First-principles data

Calculations on Al3IrTa2(21-30) in P6_3/mmc, #194 with r2SCAN meta-GGA yield a workfunction of 4.08 eV.

Calculations on WTa2Dy2CaN6(011) in Pnma, #62 with r2SCAN meta-GGA yield a workfunction of 2.96 eV.

Calculations on the (112) surface of YZrRu in Pnma with DFT (PBEsol) yield a workfunction of 3.48 eV.

With r²SCAN+rVV10, we obtain for Bi2Mg2Ac(01-13) in P-3m1, #164 a workfunction of 3.43 eV.

Calculations on Sc3B5C(0001) in P-62m, #189 with r2SCAN meta-GGA yield a workfunction of 3.14 eV.

Calculations on Sn2Mg6NH(110) in Fm-3m, #225 with r2SCAN meta-GGA yield a workfunction of 3.26 eV.

With r2SCAN meta-GGA, we obtain for Re2TaTi(221) in Fm-3m, #225 a workfunction of 4.21 eV.

With r2SCAN meta-GGA, we obtain for Re2NbTa2(110) in I4/mmm, #139 a workfunction of 4.65 eV.

Calculations on AlTiOs2(102) in P4/mmm, #123 with r2SCAN meta-GGA yield a workfunction of 4.74 eV.

With r2SCAN meta-GGA, we obtain for Ta3Hf2LiP6(11-24) in P6_3/mcm, #193 a workfunction of 4.23 eV.

With r2SCAN meta-GGA, we obtain for the (110) surface of ZrNb3 in Fm-3m a workfunction of 4.31 eV.

With DFT-LDA, we obtain for the (010) surface of Sn2SbAs3 in Immm a workfunction of 4.41 eV.

With r2SCAN meta-GGA, we obtain for Zr6SiB11(30-34) in P-62m, #189 a workfunction of 3.91 eV.

Calculations on the (001) surface of NdHf3S6 in C2/m with r²SCAN+rVV10 yield a workfunction of 2.19 eV.

Calculations on InNb6Sb(221) in Pm-3, #200 with r2SCAN meta-GGA yield a workfunction of 3.88 eV.

Calculations on ZnNi2Mn3(10-13) in P-3m1, #164 with r2SCAN meta-GGA yield a workfunction of 4.31 eV.

With r2SCAN meta-GGA, we obtain for the (100) surface of Ti3Mo in Immm a workfunction of 4.43 eV.

With r2SCAN meta-GGA, we obtain for the (20-21) surface of NiAs-type PtBi in P63/mmc a workfunction of 4.43 eV.

Calculations on TiSc2B4S(0001) in P-6m2, #187 with r2SCAN meta-GGA yield a workfunction of 5.58 eV.

With r2SCAN meta-GGA, we obtain for the (101) surface of Sc2PdGa8 in P4/mmm a workfunction of 4.11 eV.

With r2SCAN meta-GGA, we obtain for Ga2Ru2FeMn(0001) in P-3m1, #164 a workfunction of 4.47 eV.

Calculations on the (10-12) surface of La5Ge3N in P63/mcm with r2SCAN meta-GGA yield a workfunction of 2.25 eV.

Calculations on L10 iron palladium(110) in P4/mmm, #123 with r2SCAN meta-GGA yield a workfunction of 4.50 eV.

With r²SCAN+rVV10, we obtain for Ag3Ge5P6(110) in I-43m, #217 a workfunction of 5.06 eV.

Calculations on Ru2Zr(10-10) in P6_3/mmc, #194 with r2SCAN meta-GGA yield a workfunction of 3.83 eV.

Calculations on Ti2MgN3(130) in Immm, #71 with r2SCAN meta-GGA yield a workfunction of 2.89 eV.

Calculations on the (150) surface of Cu2PaTe3 in Cmcm with r²SCAN+rVV10 yield a workfunction of 4.27 eV.

Calculations on AlGaSc2(210) in Fm-3m, #225 with r²SCAN+rVV10 yield a workfunction of 3.83 eV.

With r2SCAN meta-GGA, we obtain for KRbAs(0001) in R-3m, #166 a workfunction of 1.58 eV.

Calculations on MnTa2B2(211) in P4/mbm, #127 with r2SCAN meta-GGA yield a workfunction of 4.22 eV.

Calculations on Sc4ZnN3(10-10) in P6_3/mmc, #194 with r2SCAN meta-GGA yield a workfunction of 2.89 eV.

Calculations on NbTa2B2(221) in Cmmm, #65 with r2SCAN meta-GGA yield a workfunction of 4.38 eV.